Lu$_{4}$CO$_{3}$ (space group Pm$\bar{3}$m, No. 221) by HSE06 → computed electronic band gap 0.00 eV
Rh$_{3}$Sn (100) (space group I4/mmm, No. 139), d$_{slab}$ = 4.0 Å by r2SCAN+rVV10 → computed electronic band gap 0.00 eV
CrFe2Pd8 (space group C2/m), (100) surface, 13.2 Å film by HISS (remark: not the ground state) → computed electronic band gap 0.00 eV
MoReS$_{3}$Te (space group Pm, No. 6), sheet, thickness of 5 layers by rVV10 → computed electronic band gap 0.00 eV
HfTiNbSn, (110) film, around 12 angstroms thick, outermost tin swapped out for indium by HSE12+SOC → computed electronic band gap 0.00 eV
TiNb$_{2}$Ge$_{2}$ (100) (space group P4/mbm, No. 127), d$_{slab}$ = 13.5 Å by PBEsol → computed electronic band gap 0.00 eV
K$_{2}$MgZrSeS$_{3}$ (space group Pm, No. 6) by QSGW → computed electronic band gap 2.60 eV
Ti$_{2}$RhN (11$\bar{2}$0) (space group R$\bar{3}$m, No. 166), d$_{slab}$ = 8.7 Å by BEEF-vdW → computed electronic band gap 0.00 eV
In$_{2}$Ga$_{2}$BAs$_{5}$ (space group I$\bar{4}$m2, No. 119) by HSE06 → computed electronic band gap 0.60 eV
FeCo$_{3}$Pd$_{2}$ (11$\bar{2}$0) (space group P3m1, No. 156), d$_{slab}$ = 7.8 Å by HSEsol → computed electronic band gap 0.00 eV
TiWP2 (space group P-3m1) by HSE06 → computed electronic band gap 0.00 eV
HfNbTa$_{2}$C$_{4}$ (space group P$\bar{1}$, No. 2) by HSE06 → computed electronic band gap 0.00 eV
FrGaS$_{2}$ (001) (space group C2/c, No. 15), d$_{slab}$ = 5.4 Å by HSE06 → computed electronic band gap 3.77 eV
Co4Ag4CuRu3 (space group Cm) by HSE06 → computed electronic band gap 0.00 eV
CaMgLa$_{4}$Zn$_{6}$ (space group I4/mmm, No. 139) by HSE06 → computed electronic band gap 0.00 eV
InAu$_{2}$SbBi$_{2}$ (11$\bar{2}$0) (space group R3m, No. 160), d$_{slab}$ = 7.1 Å by mBEEF → computed electronic band gap 0.00 eV
Ga$_{3}$Al$_{3}$Sb$_{2}$PAs$_{3}$ (010) (space group Cm, No. 8), d$_{slab}$ = 6.1 Å by HSE06 → computed electronic band gap 0.94 eV
Mg3Y3AuCu2 (space group P-62m), (10-10) surface, 12.8 Å film by HSE06 → computed electronic band gap 0.00 eV
Ag2TeI4 (space group I4/m), (100) surface, 16.0 Å film by HSE06 → computed electronic band gap 1.99 eV
MoNi$_{2}$Si$_{3}$ (11$\bar{2}$0) (space group R3m, No. 160), d$_{slab}$ = 7.5 Å by PBEsol → computed electronic band gap 0.00 eV
Bi$_{5}$SbSe$_{3}$Te$_{6}$ (space group Cm, No. 8) by HSE06+D3(BJ) → computed electronic band gap 0.67 eV
Sc$_{5}$CuSe$_{6}$S$_{2}$ (space group R3m, No. 160) by PBEsol → computed electronic band gap 0.82 eV
RbSbO$_{2}$ (001) (space group C2/c, No. 15), d$_{slab}$ = 4.7 Å by HSE06 → computed electronic band gap 3.62 eV
Ta$_{3}$Pt$_{4}$ (110) (space group I4/mmm, No. 139), d$_{slab}$ = 9.5 Å by HSE06 → computed electronic band gap 0.00 eV
Ta$_{3}$AsP$_{2}$ (11$\bar{2}$0) (space group P$\bar{6}$m2, No. 187), d$_{slab}$ = 5.0 Å by HSE06 → computed electronic band gap 0.00 eV
ordered Hg$_{0.25}$Cd$_{0.75}$S$_{0.5}$Se$_{0.5}$ (space group Cm, No. 8) by PBEsol (remark: doubtful: the gap is so narrow that the bands may be crossed or inverted) → computed electronic band gap 0.07 eV
MgHf2Ir3 (space group P4/mmm) by HSE06 → computed electronic band gap 0.00 eV
PbO2 (space group C2/m), (100) surface, 7.8 Å film by TM → computed electronic band gap 0.62 eV [measured: bulk PbO2 (β, P42/mnm): optical gap = 1.7 eV]
Na$_{2}$PdH$_{4}$ (space group I4/mmm, No. 139) by HISS → computed electronic band gap 4.00 eV
TaPd (space group P4/mmm), (110) surface, 9.8 Å film by HSE06 → computed electronic band gap 0.00 eV
Pb$_{2}$SnS$_{2}$Se (10$\bar{1}$0) (space group P$\bar{3}$m1, No. 164), d$_{slab}$ = 10.9 Å by HISS → computed electronic band gap 1.27 eV
K$_{2}$PuCl$_{6}$ (space group C2/m, No. 12) by HISS → computed electronic band gap 4.07 eV